First-principles data

HfSHBr (R3m) / rev-vdW-DF2 (remark: without LO-TO splitting) / highest phonon wavenumber at q = 0 (without LO–TO splitting) 1308 cm⁻¹
orthorhombic intermetallic Ti₂TaAl₃ (Cmmm, no. 65) / GGA-PBEsol / cell volume per atom 16 Å³ per atom
Hf3TiCrN4 (Cm) / SevenNet-l3i5 (machine-learned potential) / transverse sound velocity vt of the polycrystalline aggregate 2.885 km s⁻¹ / θD from the mean sound velocity 420.2 K
Cu2CoSnSe4 (I-42m) / r²SCAN / highest spin moment of any atom 2.312 Bohr magnetons
cubic thallium rhenium chloride (Tl₂ReCl₆) (Fm3̄m, no. 225), zinc atom occupying a thallium lattice site, on 1 of 8 sublattice sites / DFT-LDA (remark: not the ground state; doubtful: it includes the strain energy of another functional's geometry) / substitution energy 2.5 eV
YScC3N6 (Cm) / GGA-PBEsol / low-frequency dielectric constant 14
Y5Bi4S (I4/m), (001) surface, 9.2 Å film / HSE03 / vacuum work function 3.4 eV
orthorhombic intermetallic Sr₂Ni₉Ga (Cmmm, no. 65), aluminum atom occupying a gallium lattice site, on 1 of 4 sublattice sites / r²SCAN / electronic density of states near the Fermi level (within about 0.4 eV) 0.978 states/eV per atom / spin polarization ratio near the Fermi energy -51.53 % / total spin moment per cell 11.87 Bohr magnetons / highest spin moment of any atom 0.616 Bohr magnetons